Calculated properties

* tetragonal WSi2 (space group I4/mmm), (001) surface, 3.9 Å film: r²SCAN+SOC electron work function 4.6 eV [observed: WSi2 (I4/mmm): work function 4.62 eV]
* tungsten molybdenum telluride WMoTe4 (space group Pmn2_1), isolated sheet, 2 layers: PBE+D3(BJ) electron work function 4.4 eV
* Ni2GeSi, thin (010)-oriented layer, about 12 Å thick (on the ordered crystal's own axes), with Sn for the outermost Ge: r²SCAN electron work function 4.2 eV
* L10 FeNi(110) surface, 10.5 Å film: r²SCAN electron work function 4.6 eV
* titanium molybdenum ruthenium nitride TiMo2RuN2 (space group Imm2), (100) facet, 8.3 Å film: PBEsol electron work function 4.1 eV
* rocksalt TaC(110) surface, 11.0 Å film: vdW-DF-C09 electron work function 4.0 eV [observed: TaC (Fm-3m): work function 3.8 eV]
* PdZrWS6 (space group Cm), sheet, 1 layer: r²SCAN+rVV10 (remark: doubtful) electron work function 6.1 eV
* Cr3Te2Se (space group P-6m2), (11-20) surface, 5.7 Å film: PBEsol electron work function 4.2 eV
* Co2NiCu intermetallic (space group I4/mmm), (100) facet, 5.1 Å film: PBEsol electron work function 4.8 eV
* antifluorite Be2B(110) surface, 9.7 Å film: r²SCAN electron work function 4.8 eV
* Mn2CoNi intermetallic (space group P4/mmm), (110) facet, 4.0 Å film: PBEsol electron work function 4.7 eV
* Y2Sc2InN5 (space group C2/m), (100) surface, 4.8 Å film: LDA electron work function 4.0 eV